HSE12s+SOC gives LaZrCo$_{2}$Si$_{2}$ in No. 164 (-2% equibiaxial strain in (0001)) a calculated E$_{g}$ of 0.00 eV. PET-MAD-S 1.6+D3(BJ) (machine-learned potential) predicts that ZrSn$_{2}$S$_{3}$Se$_{3}$ in No. 156 (ε_[11$\bar{2}$0] = -0.75%, uniaxial) has an E$_{strain}$ of 0.478 meV atom⁻¹ and a tension-positive uniaxial stress of -0.835 GPa. HSE06 predicts that YNiAuZn in No. 160 (+0.75% equibiaxial strain in (0001)) has a cell volume per atom of 18.6 Å³/atom. r2SCAN predicts that HfNb$_{2}$TaN$_{4}$ in No. 156 (constrained to the HfNb$_{2}$VN$_{4}$ lattice) has an ab-plane electron-phonon resistivity at room temperature of 20.64 μΩ cm, a c-axis ρ$_{e}$-ph at room temperature of 106.6 μΩ cm, an EPC constant λ of 0.257 and an average distance an electron travels between collisions at room temperature of 10.88 nm.